DFT results

IrTe6Cl3 in R-3c, no. 167, gap: HSE06, wavelength: 589, thickness: 500 by an independent-particle absorption spectrum with spin-orbit coupling (PBE, with HSE06's shift) → theoretical SOC-included offset of the absorption edge above Eg 0.43 eV, polarization-dependent absorption edge shift including spin-orbit effects 0.02 eV, α at 589 nm with spin–orbit interaction 4.78 per μm, upper limit of solar power conversion efficiency (PCE) for a 500 nm film with SOC included 19.9 %, index of refraction at λ = 589 nm with spin–orbit interaction 4.30, SOC-included refractive-index anisotropy Δn at 589 nm 0.636
Cs3Ag3Bi2 in R-3m, gap: HSE06, wavelength: 589, thickness: 500 by an independent-particle absorption spectrum with spin-orbit coupling (PBE, with HSE06's shift) → theoretical SOC-included offset of the absorption edge above Eg 0.36 eV, polarization-dependent absorption edge shift including spin-orbit effects 0.02 eV, α at 589 nm with spin–orbit interaction 30.32 per μm, upper limit of solar power conversion efficiency (PCE) for a 500 nm film with SOC included 20.8 %, index of refraction at λ = 589 nm with spin–orbit interaction 4.56, SOC-included refractive-index anisotropy Δn at 589 nm 0.328
PbLiBr3 in Pnma, no. 62, gap: HSE06, wavelength: 589, thickness: 500 by an independent-particle absorption spectrum with spin-orbit coupling (PBE, with HSE06's shift) → theoretical SOC-included offset of the absorption edge above Eg 0.04 eV, polarization-dependent absorption edge shift including spin-orbit effects 0.13 eV, α at 589 nm with spin–orbit interaction 0.00 per μm, upper limit of solar power conversion efficiency (PCE) for a 500 nm film with SOC included 1.2 %, index of refraction at λ = 589 nm with spin–orbit interaction 2.43, SOC-included refractive-index anisotropy Δn at 589 nm 0.082
PtS2 in P21/c, gap: HSE06, wavelength: 1550, thickness: 500 by an independent-particle absorption spectrum with spin-orbit coupling (PBE, with HSE06's shift) → theoretical SOC-included offset of the absorption edge above Eg 0.18 eV, polarization-dependent absorption edge shift including spin-orbit effects 0.18 eV, α at 1550 nm with spin–orbit interaction 0.00 per μm, upper limit of solar power conversion efficiency (PCE) for a 500 nm film with SOC included 10.2 %, index of refraction at λ = 1550 nm with spin–orbit interaction 3.12, SOC-included refractive-index anisotropy Δn at 1550 nm 0.895